{"formula": "AlNi", "sg": "Pm-3m, #221", "case": "Zn solute, Δμ_i ≤ 0 and vacancy E_f ≥ 0 as the only bounds on the rich limits, no limits from other compounds", "xc": "PBEsol on r2SCAN geometries", "remark": "the same calculation in r2SCAN missed its lab check; this route is in doubt", "equilibrium activation energy of diffusion by Ni vacancies, from its most stable site (Ni-rich) [eV]": 5.74, "equilibrium activation energy of diffusion by Al vacancies, from its most stable site (Ni-rich) [eV]": 2.87, "equilibrium activation energy of diffusion by Ni vacancies, from its most stable site (Al-rich) [eV]": 2.65, "equilibrium activation energy of diffusion by Al vacancies, from its most stable site (Al-rich) [eV]": 4.25}